Simulation summary

Eu2AlGe2 (P4/mbm)
functional: r2SCAN meta-GGA
shear modulus: 44.8 GPa
Young's modulus: 107 GPa